Computed values

1. CuTe₂Y [Pnma]: r²SCAN+rVV10 electron effective mass 0.57 m_e
2. cubic perovskite potassium cobalt fluoride: HSE06 largest absolute integrated magnetization in any Co atomic sphere 2.64 Bohr magnetons; vs lab value: ordered moment 3.3 μB (perovskite, for Co)